{"compound": "In3PAs2", "space_group": "Cm", "method": "DFT (PBEsol)", "energy relative to the Pm ordering with 44% unlike pairs [meV per atom]": 1.863}
{"compound": "Ni₂CuSn intermetallic", "space_group": "Fm3̄m", "system": "-2% (111) biaxial strain", "method": "CHGNet 0.3.0 (machine-learned potential)", "E(ε) − E(0) [meV per atom]": 5.122, "average in-plane normal stress (+ tensile, − compressive) [GPa]": -3.027}
{"compound": "ScZnAlSn", "space_group": "Pmmm", "method": "DFT (PBEsol)", "bulk modulus [GPa]": 80}
{"compound": "BaLa2Ir", "space_group": "R-3m", "system": "+0.5% biaxial strain in the (0001) plane", "method": "DFT (r2SCAN)", "density of states within about 0.2 eV of the Fermi energy [states/eV per atom]": 0.871, "E(ε) − E(0) [meV per atom]": 0.346, "average in-plane normal stress (+ tensile, − compressive) [GPa]": 0.301}
{"compound": "sulphur (S)", "space_group": "Cmcm", "method": "HSEsol", "calculated VBM–CBM gap [eV]": 1.99, "lab value": "S (orthorhombic, Fddd): band gap 2.6 eV"}
{"compound": "K₃Rb₃H₄F₂", "space_group": "C2", "method": "BLYP+D3", "volume [Å^3/atom]": 23.7}
{"compound": "Cd₂SeTe", "space_group": "P4̄m2", "system": "uniaxial strain ∥ [100]: +2%", "method": "DFT (r2SCAN)", "volume [Å^3/atom]": 32.2}
{"compound": "titanium gallium carbide Ti₂GaC", "space_group": "R3m", "method": "r²SCAN+SOC", "density of states within about 0.2 eV of the Fermi energy [states/eV per atom]": 0.293, "average Fermi velocity [10⁵ m/s]": 4.759}
{"compound": "MnIr₈ intermetallic", "space_group": "I4/mmm", "method": "vdW-DF-cx", "total magnetic moment per atom [μB/atom]": 0.15}
{"compound": "cadmium copper arsenide CdCuAs", "space_group": "I4₁md", "system": "cell parameters taken from CaCuAs", "method": "r²SCAN-L", "density of states within about 0.2 eV of the Fermi energy [states/eV per atom]": 0.346}
{"compound": "Mn3CoGa4", "space_group": "P4/mmm", "system": "+2% biaxial strain in the (110) plane", "method": "DFT (PBEsol)", "volume [Å^3/atom]": 12.9}
{"compound": "vanadium titanium carbide V₄TiC₅", "space_group": "R3̄m", "system": "+2% (0001) biaxial strain", "method": "AM05", "density of states within about 0.2 eV of the Fermi energy [states/eV per atom]": 0.417}
{"compound": "Pb₁₀SSeTe₈", "space_group": "C2/m", "method": "PET-OMat-S (machine-learned potential)", "heat of formation [eV per atom]": -0.42}
{"compound": "gold cadmium arsenide Au₆CdAs", "space_group": "Pmm2", "method": "MS-PBEl", "density of states within about 0.2 eV of the Fermi energy [states/eV per atom]": 0.276}
{"compound": "BaIrGa₂ intermetallic", "space_group": "Cmmm", "method": "DFT (LDA)", "remark": "doubtful: it includes the strain energy of another functional's geometry", "heat of formation [eV per atom]": -0.45}
{"compound": "Mo₃Co₂Cu₃ intermetallic", "space_group": "R32", "method": "DFT (PBEsol)", "density of states within about 0.2 eV of the Fermi energy [states/eV per atom]": 0.984, "isotropic shear modulus μ (Hill approximation) [GPa]": 63.24, "VRH-averaged elastic modulus E [GPa]": 172.7, "c11 [GPa]": 294.8, "c12 [GPa]": 165.3, "c13 [GPa]": 171.6}
{"compound": "HgCd3Se2Te2", "space_group": "R3m", "method": "AK13", "electron effective mass m* [m_0]": 0.13}
{"compound": "Rh3NiGa2", "space_group": "P-3m1", "system": "-2% uniaxial strain along [1-100]", "method": "BEEF-vdW", "total magnetic moment per atom [μB/atom]": 0.23}
{"compound": "barium iron hydride Ba₂FeH₆", "space_group": "Fm3̄m", "method": "DFT (PBEsol)", "heat of formation [eV per atom]": -0.54}
{"compound": "palladium vanadium sulfide PdV₂S₆", "space_group": "C2/m", "method": "DFT (LDA)", "remark": "doubtful: it includes the strain energy of another functional's geometry", "heat of formation [eV per atom]": -0.88}
{"compound": "barium rhodium bismuth oxide BaRhBiO₆", "space_group": "P312", "method": "MACE-MPA-0 (machine-learned potential)", "volume [Å^3/atom]": 17.1}
{"compound": "HgInPb intermetallic", "space_group": "C2/m", "method": "TM", "density of states within about 0.2 eV of the Fermi energy [states/eV per atom]": 0.453}
{"compound": "Ag12Al5Sn", "space_group": "P-62m", "method": "DFT (LDA)", "density of states within about 0.4 eV of the Fermi energy [states/eV per atom]": 0.300}
{"compound": "barium lutetium bismuth oxide Ba₂LuBiO₆", "space_group": "C2/m", "method": "BEEF-vdW", "polycrystalline transverse sound velocity [km/s]": 2.458, "Debye temperature from elastic constants [K]": 324.0}